DFT results

Formula & Case & Functional & Remark & Result \\
\hline
gaseous Ni(NH2) & name: amidonickel & B2GP-PLYP-D3(BJ)//ωB97X-D3(BJ) & not checked against measurements; spin-contaminated; an electronic state is unsure; a ground state's spin is unsure & adiabatic electron affinity 1.05 eV \\
gaseous C2F5CN & name: pentafluoropropionitrile & ωB97M-V//ωB97X-D3(BJ) & not checked against measurements & adiabatic electron affinity (anion strongly elongated) 0.43 eV; VDE of the anion (substantial bond elongation) 3.07 eV \\
gaseous AcOMe & name: methyl acetate & CCSD(T)//ωB97X-D3(BJ) & not checked against measurements; the ion is at best metastable & EA_ad (anion is a loosely bound fragment complex) -0.30 eV; anion VDE (anion is a weakly bound complex of fragments) 3.89 eV \\
gaseous AlMe2(NEt2) & name: (diethylamido)dimethylaluminium & B2GP-PLYP-D3(BJ)//ωB97X-D3(BJ) & not checked against measurements; the ion is at best metastable & adiabatic electron affinity -0.27 eV; first VDE of the corresponding monoanion 0.41 eV \\
gaseous HSCHCH2SH & - & ωB97M-V//ωB97X-D3(BJ) & not checked against measurements & EA_ad (anion is a loosely bound fragment complex) 2.36 eV \\
gaseous SiF2(NH3) & name: amminedifluorosilicon & B2GP-PLYP-D3(BJ)//ωB97X-D3(BJ) & not checked against measurements; the ion is at best metastable; a dipole-bound anion wouldn't show in this basis & EA_ad (anion is a loosely bound fragment complex) -0.12 eV \\
gaseous SOF4 & name: thionyl tetrafluoride & PBE0-D3(BJ)//ωB97X-D3(BJ) & this method's mean absolute error is over its lab check's limit & adiabatic electron affinity 2.47 eV \\
gaseous TaCpCl3 & name: trichloro(cyclopentadienyl)tantalum & ωB97M-V//ωB97X-D3(BJ) & not checked against measurements; a ground state's spin is unsure & adiabatic electron affinity 1.49 eV \\
gaseous SiFCl2Br & name: bromodichlorofluorosilane & ωB97M-V//ωB97X-D3(BJ) & not checked against measurements & adiabatic electron affinity 0.79 eV; first VDE of the corresponding monoanion 2.80 eV \\
gaseous CH3CH2CH2CH2CH2 & - & ωB97M-V//ωB97X-D3(BJ) & not checked against measurements; the ion is at best metastable & adiabatic electron affinity -0.02 eV \\
gaseous HfCl3(CO) & name: carbonyltrichlorohafnium & ωB97M-V//ωB97X-D3(BJ) & not checked against measurements & adiabatic electron affinity 2.15 eV \\
gaseous SiH(NHtBu) & name: (tert-butylamido)hydridosilicon & CCSD(T)//ωB97X-D3(BJ) & not checked against measurements; more diffuse functions might bind the anion more; the ion is at best metastable & adiabatic electron affinity -0.01 eV; first VDE of the corresponding monoanion 0.16 eV \\
gaseous Si(OEt)2 & name: diethoxosilicon & PBE0-D3(BJ)//ωB97X-D3(BJ) & not checked against measurements; more diffuse functions might bind the anion more; the ion is at best metastable & adiabatic electron affinity -0.08 eV; first VDE of the corresponding monoanion 0.24 eV \\
gaseous Ga(allyl) & name: (allyl)gallium & B2GP-PLYP-D3(BJ)//ωB97X-D3(BJ) & not checked against measurements; more diffuse functions might bind the anion more; the ion is at best metastable & AEA (anion rearranges) -0.01 eV; vertical detachment energy (VDE) of the structurally rearranged anion 0.09 eV \\
gaseous MgCp(NHMe) & name: (cyclopentadienyl)(methylamido)magnesium & PBE0-D3(BJ)//ωB97X-D3(BJ) & not checked against measurements; the ion is at best metastable & adiabatic electron affinity 0.10 eV; first VDE of the corresponding monoanion 0.68 eV \\
gaseous HOCO2 & - & ωB97M-V//ωB97X-D3(BJ) & not checked against measurements & adiabatic electron affinity 3.65 eV \\
gaseous Mo(iPrCp)2H2 & name: dihydridobis(isopropylcyclopentadienyl)molybdenum & ωB97M-V//ωB97X-D3(BJ) & not checked against measurements; the ion is at best metastable & adiabatic electron affinity -0.41 eV; first VDE of the corresponding monoanion 0.64 eV \\
gaseous GeF(NH2)3 & name: triaminofluorogermane & ωB97M-V//ωB97X-D3(BJ) & not checked against measurements; the ion is at best metastable & adiabatic electron affinity -0.46 eV; first VDE of the corresponding monoanion 1.69 eV \\
gaseous B(SiMe3)Cl & name: chloro(trimethylsilyl)boron & ωB97M-V//ωB97X-D3(BJ) & not checked against measurements; a ground state's spin is unsure & adiabatic electron affinity 0.64 eV \\
gaseous SnMe2(NCO) & name: (isocyanato)dimethyltin & ωB97M-V//ωB97X-D3(BJ) & not checked against measurements & adiabatic electron affinity 2.44 eV \\
gaseous Zr(NEtMe)3 & name: tris(ethylmethylamido)zirconium & PBE0-D3(BJ)//ωB97X-D3(BJ) & not checked against measurements; more diffuse functions might bind the anion more & adiabatic electron affinity 0.07 eV; first VDE of the corresponding monoanion 0.08 eV \\
gaseous TeOF3 & name: trifluorooxotellurium & PBE0-D3(BJ)//ωB97X-D3(BJ) & this method's mean absolute error is over its lab check's limit & adiabatic electron affinity 4.57 eV \\
gaseous Cu(SMe2) & name: (dimethyl sulfide)copper & ωB97M-V//ωB97X-D3(BJ) & not checked against measurements; a ground state's spin is unsure & EA_ad (anion is a loosely bound fragment complex) 0.85 eV \\
gaseous SnMe3(dmae) & name: (2-dimethylaminoethoxo)trimethyltin & ωB97M-V//ωB97X-D3(BJ) & not checked against measurements; the ion is at best metastable; a dipole-bound anion wouldn't show in this basis & adiabatic electron affinity -0.45 eV \\